DFT results

Calculations on N on O's site next to Zn on Ga's site in InGaZnO4 in P2/m (Ga and Zn ordered in rows, charge +3, spin 1/2, on the O site with 1 Ga and 3 In at a mean 2.15 Å, about C1 symmetry, nucleus: In with 5 O at 2.05 to 2.27 Å and 1 N at 2.28 Å, 2.28 Å from the atom with the most spin) with r²SCAN on HSE06 geometries yield a quadrupolar coupling constant CQ of ¹¹⁵In of 142 MHz and an integrated spin magnetization in the atom's Voronoi volume of 0.009 electrons. Calculations on the N_O-F_i complex in bixbyite diindium trioxide in Ia-3, #206 (charge -1, spin 1/2, about C1 symmetry, nucleus: In with 1 N at 2.13 Å and 5 O at 2.18 to 2.23 Å, 2.13 Å from the atom with the most spin) with HSE06 (remark: a lower, rearranged state exists) yield a quadrupolar coupling constant CQ of ¹¹⁵In of -206 MHz, an EFG asymmetry parameter η of 0.62, an integrated spin magnetization in the atom's Voronoi volume of -0.007 electrons, an atomic s spin population ρs (PAW sphere) of -0.008 electrons, a l = 1 component of the spin population in the atom's PAW sphere of -0.006 electrons and an atomic d spin population ρd (PAW sphere) of 0.002 electrons. Calculations on the In_Hf-Va_O complex in m-hafnium(IV) oxide (charge 0, spin 1/2, on the O site with 3 Hf at a mean 2.08 Å, about C1 symmetry, nucleus: In with 5 O at 2.12 to 2.32 Å, part of the defect and with the most spin) with HSE06 (remark: this charge is never the stable one) yield a quadrupolar coupling constant CQ of ¹¹⁵In of -132 MHz, an EFG asymmetry parameter η of 0.79, an integrated spin magnetization in the atom's Voronoi volume of 0.330 electrons, an atomic s spin population ρs (PAW sphere) of 0.104 electrons, a l = 1 component of the spin population in the atom's PAW sphere of 0.060 electrons and an atomic d spin population ρd (PAW sphere) of 0.015 electrons.